Calculated properties

PBEsol ΔSCF on r2SCAN+rVV10 geometries run on clean monoclinic HfO2(-111) slab, surface Hf atom (bonded to 6 O, and to Co of the adsorbate; 1.1 Å below the adsorbate-free surface's top heavy atom) beside intact adsorbed CoCp(CO)2, θ = 0.76 nm⁻² (remark: its lab check passed, but had no case like this; less sure, as electrons probably drifted into a level that the hole pulls down; less sure for a transition metal in a compound) finished: ΔEB(Hf 4f7/2) relative to the substrate line = 0.01 eV
r2SCAN on HSE06 geometries run on α-quartz SiO2, S_O–Hf_Si pair, charge +1, spin 1/2, about C1 symmetry, nucleus: O with 1 Si at 1.61 Å and 1 Hf at 1.93 Å, 2.81 Å from the atom with the most spin (remark: in a test radical the isotropic part was over 25% off the all-electron value) finished: isotropic ¹⁷O HFCC = -18.4 MHz, anisotropic part b of the ¹⁷O hyperfine interaction (A∥ = a_iso + 2b) = -6.79 MHz